Sr2YbIrO6 (space group P21/c) by r2SCAN → strontium electric field gradient (Vzz) -4.16 ×10²¹ V/m², η of the EFG at Sr 0.59, magnitude of the Sr quadrupole coupling constant 30.7 MHz, highest pure quadrupole resonance frequency of strontium 4.97 MHz
K2InSi4O10(OH) (space group P21/m) by HSE06 → calculated bandgap energy 6.00 eV
SnMgP2O7 (space group P-1) by r2SCAN → rigidity modulus 37.1 GPa, Young's modulus 91.8 GPa, negative ratio of transverse to axial strain 0.24, calculated density 3.79 g cm⁻³, bulk modulus 51.8 GPa, elastic anisotropy (universal index) 2.1
C15 Co2Ta (space group Fd-3m) by r2SCAN → density of electronic states at εF 0.68 per eV per atom
KSr2SbBr8 (space group P2/m) by r2SCAN+rVV10 → calculated bandgap energy 2.79 eV
OsSb2 (space group Pnnm) by r2SCAN with spin–orbit coupling → spin splitting ΔEVB 0.00 meV, valence-band linear Rashba/Dresselhaus spin-splitting coefficient 0.00 eV Å, spin splitting ΔCB 0.00 meV, spin-splitting coefficient αCB 0.00 eV Å
Tm2RuB6 (thulium ruthenium boride) (space group Pbam), Mössbauer signal from 99Ru nuclei by r2SCAN → ruthenium isomer shift referenced to metallic ruthenium -0.21 mm/s, nuclear quadrupole coupling constant of ruthenium -0.24 mm/s, ruthenium electric field gradient (Vzz) -3.13 ×10²¹ V/m², η of the EFG at Ru 0.09
Sr-Mg-Ga compound Sr2Mg2Ga (space group C2/c) by r2SCAN → imaginary part of the dielectric constant due to interband transitions at 0.5 eV 48, imaginary part of the dielectric constant due to interband transitions at 0.75 eV 40, imaginary part of the dielectric constant due to interband transitions at 1 eV 36, imaginary part of the dielectric constant due to interband transitions at 1.25 eV 35, imaginary part of the dielectric constant due to interband transitions at 1.5 eV 28, imaginary part of the dielectric constant due to interband transitions at 2 eV 15
Hf-Pt-Al compound Hf6Pt7Al16 (space group Fm-3m) by r2SCAN → ratio of absorption cross-section to particle volume for a small sphere suspended in water at wavelengths of 400 to 700 nm 10 μm²/μm³, ratio of absorption cross-section to particle volume for a small sphere suspended in water at wavelengths of 700 to 1350 nm 5.6 μm²/μm³
C10H12Cl4CoN2 (space group P-1) by r2SCAN+rVV10 → cobalt electric field gradient (Vzz) -0.82 ×10²¹ V/m², η of the EFG at Co 0.90, magnitude of the Co quadrupole coupling constant 8.38 MHz, highest pure quadrupole resonance frequency of cobalt 1.64 MHz
Ca3SeF3 (space group R-3) by r2SCAN shifted to the HSE06 gap → static refractive index n(0) 2.12, ε∞ 4.51, refractive index at 589 nm 2.29, long-wavelength refractive-index anisotropy 0.137, Δn at 589 nm 0.463, direct absorption onset at α = 1 μm⁻¹ 1.89 eV
CdRhNpO6 (cadmium rhodium neptunium oxide) (space group P-31c) by r2SCAN → cadmium electric field gradient (Vzz) 2.46 ×10²¹ V/m², η of the EFG at Cd 0.69, rhodium electric field gradient (Vzz) -14.6 ×10²¹ V/m², η of the EFG at Rh 0.07, oxygen electric field gradient (Vzz) 7.92 ×10²¹ V/m², η of the EFG at O 0.90
CsRbGa2Cl8 (space group R-3) by r2SCAN+rVV10 → Cs 5p PDOS per atom integrated over occupied states 6.0, Cs 5p-band center vs. VBM (occupied states) -5.40 eV, Rb 4p PDOS per atom integrated over occupied states 6.0, Rb 4p-band center vs. VBM (occupied states) -8.15 eV, Ga 4s PDOS per atom integrated over occupied states 0.8, Ga 4s-band center vs. VBM (occupied states) -7.25 eV
In-Ga-Sn compound InGa2Sn2 (space group I4/mmm) by r2SCAN → magnitude of the Ga quadrupole coupling constant 30.3 MHz, highest pure quadrupole resonance frequency of gallium 15.1 MHz, tin electric field gradient (Vzz) -8.01 ×10²¹ V/m², η of the EFG at Sn 0.00
Ca2Pt2GaGe3 (calcium platinum gallium germanide) (space group Cm) by r2SCAN → Ge 4s PDOS per atom integrated over occupied states 1.6, band center ε_4s − EF of occupied Ge states -8.74 eV, Ge 4p PDOS per atom integrated over occupied states 3.0, band center ε_4p − EF of occupied Ge states -3.51 eV
C16H12N4O4Zn (space group C2/c) by r2SCAN+rVV10 shifted to the HSE06 gap → direct absorption onset at α = 1 μm⁻¹ 4.09 eV, calculated energy difference ΔE (absorption onset minus band gap) 0.04 eV, direct absorption onset at α = 10 μm⁻¹ 4.59 eV, coefficient of direct absorption for 589 nm light 0.00 per μm, ideal solar cell efficiency η (thickness L = 0.5 μm, direct absorption) 0.0 %
Sc12Ni6Zn (space group Im-3) by r2SCAN → volume per atom 18.9 Å³ per atom
Fr2AgNiF6 (space group I4/mmm) by r2SCAN+U → distance to the convex hull 30 meV atom⁻¹, calculated density 6.96 g cm⁻³, heat of formation with spin-orbit effects included -2.293 eV per atom
Y2Fe2RhIr2B4 (space group Fmmm) by r2SCAN → L* value 75, CIE a* 0.00, b* 5, C* 5
Fe2GeSi (space group P4/mmm) by r2SCAN → minimum Fe–Si interatomic distance 2.39 Å, minimum Fe–Ge interatomic distance 2.45 Å
wadeite (ZrK2Si3O9) by r2SCAN → r2SCAN band gap without spin-orbit coupling 5.63 eV
Sr-Mg-Pd compound Sr2MgPd2 (space group C2/m) by r2SCAN → imaginary part of the dielectric constant due to interband transitions at 0.5 eV 71, imaginary part of the dielectric constant due to interband transitions at 0.75 eV 44, imaginary part of the dielectric constant due to interband transitions at 1 eV 30, imaginary part of the dielectric constant due to interband transitions at 1.25 eV 20, imaginary part of the dielectric constant due to interband transitions at 1.5 eV 16, imaginary part of the dielectric constant due to interband transitions at 2 eV 9.9
V-Co-Rh compound V2CoRh (space group P4/mmm) by r2SCAN → L* value 82, CIE a* 1, b* -2, C* 2
Ca-Pt-Au-Ga compound Ca2Pt4AuGa3 (space group P-4m2) by r2SCAN → ρλ product along the least favorable axis 18.0 ×10⁻¹⁶ Ω m²
YHf3Zr2N6 (yttrium hafnium zirconium nitride) (space group C2/m) by r2SCAN → imaginary part of the dielectric constant due to interband transitions at 3 eV 1.6, imaginary part of the dielectric constant due to interband transitions at 5 eV 4.0
BiCrSe2 (bismuth chromium selenide) (space group P21/m) by r2SCAN+rVV10 → bismuth electric field gradient (Vzz) 58.6 ×10²¹ V/m², η of the EFG at Bi 0.01, magnitude of the Bi quadrupole coupling constant 598 MHz, highest pure quadrupole resonance frequency of bismuth 99.6 MHz, chromium electric field gradient (Vzz) 0.69 ×10²¹ V/m², η of the EFG at Cr 0.50
Y-Mg-Rh compound Y3MgRh4 (space group R-3m) by r2SCAN → ρλ product along the least favorable axis 16.1 ×10⁻¹⁶ Ω m²
Rh2CdIn (space group Fm-3m) by r2SCAN → density of electronic states at εF 0.37 per eV per atom
Sr-Pd-Au-In compound SrPdAu4In (space group I-4m2) by r2SCAN → intensity reflection coefficient at 450 nm 57 %, intensity reflection coefficient at 550 nm 57 %, intensity reflection coefficient at 633 nm 63 %, intensity reflection coefficient at 650 nm 65 %
PZT 80/20 (Pb5Zr4TiO15) (space group Cm) by r2SCAN shifted to the HSE06 gap → refractive index at 589 nm for light polarized at 24° to a 2.34, index of refraction at 589 nm for light polarized 25° from the c-axis 2.39, index of refraction for b-polarized light (589 nm) 2.40
Mg-Fe-Sn compound MgFe4Sn6 (space group I-42m) by r2SCAN → Fe 3d PDOS per atom integrated over occupied states 6.9, band center ε_3d − EF of occupied Fe states -2.60 eV, Sn 5s PDOS per atom integrated over occupied states 1.6, band center ε_5s − EF of occupied Sn states -7.66 eV, Sn 5p PDOS per atom integrated over occupied states 2.8, band center ε_5p − EF of occupied Sn states -3.59 eV
PbMg2Cl6 (lead magnesium chloride) (space group P-31m) by r2SCAN+rVV10 shifted to the HSE06 gap → direct absorption onset at α = 1 μm⁻¹ 5.31 eV, calculated energy difference ΔE (absorption onset minus band gap) 0.05 eV, direct absorption onset at α = 10 μm⁻¹ 5.39 eV, coefficient of direct absorption for 589 nm light 0.00 per μm, ideal solar cell efficiency η (thickness L = 0.5 μm, direct absorption) 0.0 %